First-principles data

According to r²SCAN+rVV10, Ca2CuGa3Al4 (P-4m2) has a volume of 19.0 Å³ per atom.